Calculations on AlMe2Cl adsorbed on bare Ru(0001) (coverage 0.99 per nm², intact) with vdW-DF2 (remark: at best metastable, as a reacted form is lower in r2SCAN+rVV10) yield a min. d(Cl–Ru), adsorbate Cl to surface Ru of 2.57 Å.